Calculated properties

r2SCAN shifted to the HSE06 gap run on Sc₂Te₂S₂O₁₃ (P1̄) finished: refractive index extrapolated to infinite wavelength = 1.85, high-frequency dielectric constant ε∞ = 3.43, index of refraction n for 589 nm light = 1.88, long-wavelength birefringence = 0.084, Δn at 589 nm = 0.095, Abbe value = 36